Calculations on a substitutional Al impurity at the In site (AlIn) (site 2 of 2) in tetragonal In3AuTi4 (P4/mmm, tetragonal) (1 out of 12) with DFT-HSE06 yield a density of electronic states g(E) within roughly 0.4 eV on either side of the Fermi level of 0.624 states/eV per atom.